DFT results

hexagonal Zr3Co2Cu3 in P-62m
functional: DFT-r2SCAN
formation energy: -0.14 eV/atom

Co3Pt2Al, (110) film, about 8 Å thick ({110} on the underlying tetragonal axes), with Cu for the outermost Al
functional: DFT-r2SCAN
work function: 4.95 eV

trigonal CoPd in P3m1, Li_Pd (site 3 of 6), 16.7% Li
functional: DFT-PBEsol
lattice constant a: 2.628 Å
lattice constant c: 25.05 Å
mean distance from the doped site to its 12 nearest neighbours: 2.631 Å
change in volume per atom: -1.829 %

triclinic Ga8Te4Se3S in P1, neutral Vac_Te (site 1 of 4), 32-atom cell
functional: rVV10
mean outward shift of the defect site's first shell of neighbours: -0.187 Å
largest shift of a host atom: 0.579 Å

Ca3SiO in Imma, Ir substituting for Ca (10-fold site), 1 in 18
functional: HSEsol
theoretical gap between filled and empty levels: 0.000 eV

InGaO3 II, Te_In, 1 in 6
functional: DFT-r2SCAN
theoretical widest gap near the Fermi level: 1.619 eV
theoretical gap between filled and empty levels: 0.000 eV
expt.: undoped InGaO3 (β-Ga2O3 type, C2/m): band gap = 3.3 eV (approximate)

rhombohedral KAg2AlF6 in R-3, Pb_Al, 1 in 4
functional: DFT-r2SCAN
remark: doubtful
change in volume per atom: 4.628 %

Mg5Cu in P-62m
functional: DFT-r2SCAN
volume: 19.7 Å³/atom